Simulation summary

Crystal  Symmetry  System  Functional  Remark  Result
CuAlTe2  R3m  -  GGA-PBEsol  -  DOS within ~0.4 eV of EF 0.135 states/eV per atom
L21 Co2MnGe  -  vanadium on the manganese site, 25% V-doped  TPSS  -  DOS within ~0.4 eV of EF 0.389 states/eV per atom; spin polarisation of the electronic states near the Fermi level 78.07 %; total spin moment ms of the cell 18 Bohr magnetons; maximum spin magnetic moment on a single atom 3.147 Bohr magnetons
C11b WSi2  -  gallium on the silicon site (Ga_Si), 25% Ga-doped  LDA  -  DOS within ~0.4 eV of EF 0.288 states/eV per atom
W2Co2CSe  Pmn21  -  GGA-PBEsol  -  DOS within ~0.4 eV of EF 0.687 states/eV per atom
monoclinic W2Ta2Ge3Si5  Pm  neutral tantalum vacancy (V_Ta) (next to 3 Ge and 7 Si), 24-atom supercell  rev-vdW-DF2  -  DOS within ~0.4 eV of EF 0.317 states/eV per atom
tetragonal tungsten niobium carbide (W2Nb2C3)  I4/mmm  neutral carbon vacancy (V_C) (next to 4 Nb and 2 W), 35-atom supercell  GGA-PBEsol  -  DOS within ~0.4 eV of EF 0.474 states/eV per atom
Au2Mg  I4/mmm  Zn substituting for Mg, 20% Zn  LAK  -  DOS within ~0.4 eV of EF 0.267 states/eV per atom
orthorhombic IrCoCu2Al4 intermetallic  Cmm2  nickel on the cobalt site (Ni_Co), 1/4 substitution  vdW-DF-C09  -  DOS within ~0.4 eV of EF 0.174 states/eV per atom
β1-Ni3Si  -  neutral boron in an interstitial position (B_i), 32-atom supercell  GGA-PBE  -  DOS within ~0.4 eV of EF 0.479 states/eV per atom
trigonal InBNSb  P3m1  at a (0001) biaxial strain of -1.2%, indices referred to the ordered structure's axes  AM05  -  DOS within ~0.4 eV of EF 0.149 states/eV per atom
rhombohedral ordered Hf0.6Ti0.4N  R-3m  carbon on the nitrogen site (C_N) (site 2 of 3), 6.67% C-doped  GGA-PBE  -  DOS within ~0.4 eV of EF 0.370 states/eV per atom
rhombohedral tungsten titanium carbide (WTi3C4)  R-3m  vanadium on the titanium site (site 1 of 2), 8.33% V-doped  r²SCAN  -  DOS within ~0.4 eV of EF 0.299 states/eV per atom
orthorhombic ordered Hf0.5Ti0.5Si2  F222  nickel on the silicon site (Ni_Si) (14-fold site), 1/24 substitution  r²SCAN  -  DOS within ~0.4 eV of EF 0.407 states/eV per atom
orthorhombic Nb3TaAsP3  Pmm2  sulfur on the phosphorus site (S_P) (next to 6 Nb), 8.33% S-doped  r²SCAN  doubtful: the average over energy may be far from the value at the Fermi level itself, and can even change the other way  DOS within ~0.4 eV of EF 0.228 states/eV per atom
C15 HfNi2  Fd-3m  Ir substituting for Ni, 1 in 16  RPBE  -  DOS within ~0.4 eV of EF 0.777 states/eV per atom
rhombohedral chromium cobalt silicide (CrCo3Si4)  R3  -  GGA-PBEsol  -  DOS within ~0.4 eV of EF 0.810 states/eV per atom; spin polarisation of the electronic states near the Fermi level -2.91 %; maximum spin magnetic moment on a single atom 0.093 Bohr magnetons